Computed values

crystal  system  theory  remark  result
bare Cu(111)  reaction Ru(tmm)(CO)3 → Ru(tmm)(CO)2* + CO* (Ru(tmm)(CO)3 = tricarbonyl(trimethylenemethane)ruthenium) at a full inhibitor layer of thiophene (bound by thiophene → C4H3S* + ½ H2; 4.7 per nm²), less one molecule per cell,, 1.48 nm² cell  rev-vdW-DF2//r2SCAN+rVV10  not checked against measurements; from a constrained structure, not a true saddle; the inhibitors move aside, over an unknown barrier  transition-state energy (relative to the separated reactants) 1.83 eV; activation barrier (from the adsorbed state) 2.39 eV; shift of the transition-state energy by the inhibitor (inhibited less uninhibited surface, each at its best site) 1.88 eV
clean W(110)  reaction HfCp2Me2 → Hf(C5H5)2Me* + Me* (HfCp2Me2 = bis(cyclopentadienyl)dimethylhafnium) at a full inhibitor layer of butanethiol (bound by BuSH → C4H9S* + ½ H2; 6.1 per nm²), less one molecule per cell,, surface cell area 1.48 nm², p = 10 Pa  transition-state theory on rev-vdW-DF2//r2SCAN+rVV10  not checked against measurements; from a constrained structure, not a true saddle; the final products' energy is unknown; the reference layer relaxed to a lower form; with estimated vibrations  log10 of the net rate per site in s⁻¹, ignoring competing reactions (150 °C) -51.3; log10 of the net rate per site in s⁻¹, ignoring competing reactions (250 °C) -42.2; log10 of the net rate per site in s⁻¹, ignoring competing reactions (350 °C) -36.1